Simulation summary

| Crystal | Space group | Case | Functional | Remark | Result | measured |
|---|---|---|---|---|---|---|
| CsBa$_{2}$AsCl$_{2}$ | P-6m2 | - | MACE-MPA-0 (machine-learned potential) | - | Voigt–Reuss–Hill shear modulus 11.14 GPa; Young's modulus (Voigt–Reuss–Hill average) 28.07 GPa; second-order elastic constant C$_{11}$ 38.50 GPa; second-order elastic constant C$_{12}$ 16.30 GPa; second-order elastic constant C$_{13}$ 9.58 GPa; second-order elastic constant C$_{33}$ 29.91 GPa | - |
| AlB$_{7}$N$_{8}$ | Cm | under 4 GPa | HSE06@PBE | - | computed min. direct gap 3.643 eV | - |
| 4H-Au | - | - | PBE | - | density 18.21 g/cm^3; nearest-neighbor distance averaged over all atoms 2.913 Å; cell parameter a 2.913 Å; c-axis lattice parameter 9.775 Å; average distance from the Au site to its 12 nearest neighbors 2.940 Å | Au (Fm-3m): density 19280 kg/m³ (bulk) |
| ordered Sc$_{0.5}$In$_{0.25}$Al$_{0.25}$N | R-3m | -1.2% isotropic strain within the (0001) plane | PBEsol | - | volume 10.6 Å³ per atom | - |
| Mn$_{2}$Sb$_{2}$Te$_{5}$ | P-3m1 | spins antiparallel between neighbouring (10-11) planes | r2SCAN | - | largest local spin magnetic moment μ$_{spin}$ 4.314 μ_B | - |
| SnSeTe | P3m1 | - | LDA | - | near-Fermi-level density of states (DOS, window half-width ≈ 0.2 eV) 0.491 states/eV per atom; average band velocity magnitude at E$_{F}$ 5.982 10⁵ m/s | - |
| ordered Mg$_{0.5}$Zn$_{0.5}$SiO$_{3}$ | Cm | uniaxial strain ∥ [010]: +1% | PBEsol | - | cell parameter a 12.67 Å; lattice parameter b 2.927 Å; c-axis lattice parameter 5.604 Å; density 3.927 g/cm^3; nearest-neighbor distance averaged over all atoms 1.708 Å; shortest center-to-vertex distance in the Si coordination polyhedron 1.603 Å | - |
| C15 MgZn$_{2}$ | Fd-3m | - | PBEsol | - | near-Fermi-level density of states (DOS, window half-width ≈ 0.2 eV) 0.235 states/eV per atom; m.p. 829.5 K | MgZn2 (phase not stated): melting point 590 °C, or 863 K (congruent maximum at 15.7 wt% Mg) |
| MnFe2Pd3 | P2/m | - | PET-OMat-S (machine-learned potential) | - | volume 14.2 Å³ per atom | - |
| sodium niobium chloride (NaNbCl$_{6}$) | - | atomically thin sheet, under an in-plane biaxial strain of +1.5% | PBEsol | doubtful | thickness between the outermost atoms 9.211 Å; shortest center-to-vertex distance in the Na coordination polyhedron 2.815 Å; distance from Na to its farthest first-shell neighbor 2.961 Å | - |
| CdZnSSe | P3m1 | - | PBE | - | cell parameter a 4.106 Å; c-axis lattice parameter 13.59 Å; density 4.833 g/cm^3; nearest-neighbor distance averaged over all atoms 2.475 Å; shortest center-to-vertex distance in the Zn coordination polyhedron 2.355 Å; distance from Zn to its farthest first-shell neighbor 2.508 Å | - |
| MgSiO$_{3}$ | C2/m | +1.5% isotropic strain within the (001) plane | PET-MAD-S 1.6 (machine-learned potential) | - | E(ε) − E(0) 4.192 meV atom⁻¹; mean biaxial stress (tension positive) 4.338 GPa | - |